Computed values

| formula | symmetry | system | functional | remark | result |
|---|---|---|---|---|---|
| polar orthorhombic hafnium(IV) oxide | Pca21, #29 | interstitial H atom complexed with a N substitutional on O, in its lowest form at each charge | r2SCAN | not checked against measurements | Ω_rel at q = 0 2.5 Å³; formation energy sensitivity to equibiaxial tensile strain in the (001) plane for the defect with charge 0, ∂E_form/∂ε -50 meV/%; strain derivative of the defect formation energy under uniaxial tension along [100], charge state 0 -16 meV/% |
| orthorhombic nickel monosilicide | Pnma, #62 | Mg substitutional on Ni | r2SCAN | - | relaxation volume in a 192-site supercell 10.3 Å³; separation between the defect atom and its nearest Si neighbour 2.45 angstrom; distance of the Mg defect atom from the centre of its site 0.17 angstrom; QTAIM charge of the Mg defect atom 1.59 e |